hexagonal ordered Ga0.5Al0.5Se (space group P-6m2)
functional: DFT (LDA)
harmonic average of the effective mass of holes over crystal directions: 0.280 m0

triclinic BrClIY (space group P-1)
functional: DFT-PBEsol
remark: doubtful
harmonic average of the effective mass of holes over crystal directions: 3.351 m0

orthorhombic Ba6HfO14Sn3 (space group Amm2)
functional: DFT-r2SCAN
remark: doubtful
harmonic average of the effective mass of holes over crystal directions: 1.502 m0

cubic monocalcium silicate perovskite, (001) biaxial strain, ε∥ = -2.25%, ε⊥ = 0
functional: WC
harmonic average of the effective mass of holes over crystal directions: 0.850 m0
strain energy: 16.32 meV atom⁻¹
mean in-plane stress σ∥ (positive = tensile): -13.41 GPa

orthorhombic ordered In0.2Ga0.8P0.4As0.6 (space group Imm2), under uniaxial strain of -3% in the [010] direction, other dimensions fixed
functional: DFT-r2SCAN
harmonic average of the effective mass of holes over crystal directions: 0.309 m0

Y3SbO6 (space group R-3)
functional: DFT-r2SCAN
remark: doubtful
harmonic average of the effective mass of holes over crystal directions: 2.148 m0

monoclinic Ca2N3Nb (space group C2/c), under biaxial strain of -1% in the (010) plane
functional: DFT-r2SCAN
remark: doubtful
harmonic average of the effective mass of holes over crystal directions: 1.905 m0

wurtzite gallium monophosphide, sheared by +1.5% between the [1-100] and [0001] axes
functional: DFT-PBEsol
harmonic average of the effective mass of holes over crystal directions: 0.257 m0
strain energy: 0.595 meV atom⁻¹
shear stress component: 0.640 GPa
measured: unstrained GaP (cubic, F-43m): hole mass 0.6 m_e